Computed values

Within r2SCAN+rVV10, Al4CaO16Si4Sn (space group P-3) is found to have a density of 3.10 g/cm³, an energy above competing phases of 56 meV/atom and a cohesive energy of 6.35 eV/atom.
Within r2SCAN, hexagonal CW is found to have a density of 15.61 g/cm³, a cohesive energy of 7.97 eV/atom and a states at Fermi level of 0.136 per eV per atom. Measurements on CW (P-6m2) find a density of 15630 kg/m³ (298 K) and a cohesive energy of 8.31 eV per atom (hexagonal, atomization energy from thermochemical data at 298 K).
The (120) surface of ReIr4 (space group I4/m) was studied in r2SCAN, where its work function equals 4.74 eV.
Within r2SCAN, Cu2S4SiZn (space group P-421m) is found to have a bulk modulus of 86 GPa.
Within a fit to the RPA's screening (on r2SCAN's bands), Se12Te17 (space group P1) is found to have an inverse range of the screening of 1.12 Å⁻¹.
Within HSE06, In4Rb2Se7 (space group P31c) is found to have a calculated band gap of 1.74 eV.
The (10-10) face of LaNO4 (space group P-62c) was studied in HSE06, with the vacuum from r2SCAN, where its ionisation energy by HSE06 at the most stable face equals 5.73 eV.
C12Sc3V11 (space group C2/m) was studied in r2SCAN, where its magnetic moment equals 0.00 μB per atom.
Within r2SCAN+rVV10, Cu2Hf2I3Pd12 (space group P-4m2) is found to have a formation energy of -0.38 eV per atom.
HfFeSi (space group Pnma) (elements: metals) was studied in r2SCAN, where its energy of the cheapest swap of two unlike atoms equals 2.83 eV.
The (010) face of Na7O6P (space group Cm) was studied in PBEsol, where its surface energy equals 0.63 J/m².
Within r2SCAN+rVV10, the (103) surface of AcCuAs2 (space group I4/mmm) is found to have a work function of 3.40 eV.
Within r2SCAN, BaN2Ti (space group R3) is found to have a bulk modulus of 53 GPa.
Be2CaSb2 (space group P-3m1) was studied in r2SCAN+rVV10, where its formation energy equals -0.40 eV per atom.
Within the study of a defect (r2SCAN+rVV10, against HSE06's band edges), a P-on-S substitution (P_S) in ordered Hf1.5Zr1.5W2N3S4Br2F (space group P3) is found to have a defect's formation energy in mid-gap, under the growth that favours it of 0.94 eV.
CdF3H2NZn (space group P21) was studied in HSE06, where its volume equals 13.2 Å³ per atom.
BaFH2LaO (space group P4/nmm) was studied in r2SCAN+rVV10, where its volume equals 17.8 Å³ per atom.
A Be-on-Al substitution (Be_Al) in AlIPo (space group Pmn21) was studied in the study of a defect (r2SCAN+rVV10, along one configuration coordinate), where its defect's Huang-Rhys factor equals 14.3.
The (211) face of pyrite-type PtSb2 was studied in r2SCAN+rVV10, where its surface energy equals 1.35 J/m².
Within r2SCAN+rVV10, Al2CN2O2 (space group Cmc21) is found to have a formation energy of -1.81 eV per atom.
Ca2Au9Zn2Sn (space group C222) was studied in r2SCAN, where its calculated band gap equals 0.00 eV.
GeO2 (space group I4/m) was studied in HSE06, where its calculated band gap equals 4.97 eV. In experiments on GeO2 (rutile, P42/mnm), the band gap is 4.68 eV.
Within HSE06, MgIn2As2 (space group P63/mmc) is found to have a magnetic moment of 0.00 μB per atom.
Within r2SCAN, Hf3LiN4 (space group Pm-3m) is found to have a magnetic moment of 0.00 μB per atom.